First-principles data

- orthorhombic Cs1 Na2 S2 Sb1 Se2 (Fmm2, #42): r²SCAN+SOC ΔHf -0.99 eV/atom
- Hf2Zr2S5Te3 (Pm): vdW-DF-cx (remark: doubtful: it includes the strain energy of another functional's geometry) ΔHf -1.37 eV/atom
- rhombohedral barium lead fluoride BaPbF6 (R-3, #148): PBEsol+D3(BJ) (remark: doubtful: it includes the strain energy of another functional's geometry) ΔHf -2.75 eV/atom
- orthorhombic MoMnIrNi intermetallic (Pmmm, #47): optB86b-vdW (remark: doubtful: it includes the strain energy of another functional's geometry) ΔHf -0.15 eV/atom
- orthorhombic Ti2WAl9 intermetallic (Fmmm, #69): PET-OMat-S (machine-learned potential) ΔHf -0.33 eV/atom
- Po3TeSe8 (C2): rVV10 ΔHf -0.04 eV/atom
- trigonal CaScCo2Pb2 intermetallic (P-3m1, #164): DFT (PBEsol) ΔHf -0.23 eV/atom
- WRhPtNi (I-4m2): r²SCAN+rVV10 ΔHf -0.26 eV/atom
- tetragonal Ir5Pt3 intermetallic (P4/mmm, #123): MACE-MPA-0 (machine-learned potential) ΔHf 0.05 eV/atom
- tetragonal Ba2Sr2Cu intermetallic (P4/mmm, #123): HSE06 hybrid DFT (remark: doubtful: it includes the strain energy of another functional's geometry) ΔHf 0.00 eV/atom
- rhombohedral sodium scandium bismuth oxide NaScBi2O6 (R3, #146): DFT-LDA (remark: doubtful: it includes the strain energy of another functional's geometry) ΔHf -2.09 eV/atom
- tetragonal Al2 As1 Cu1 S2 (I-4m2, #119): PET-OMat-S (machine-learned potential) ΔHf -0.67 eV/atom